Calculations on Sr2Zn3Al [Cm] with PBEsol yield a v_L (polycrystal) of 3.913 km s⁻¹, a polycrystalline transverse sound velocity of 2.210 km s⁻¹ and a Debye temperature derived from elastic moduli of 256.8 K. Calculations on Cd2PbSTe2 [P3m1, #156] with DD-RSH-CAM yield a calculated E_g (direct) of 2.188 eV.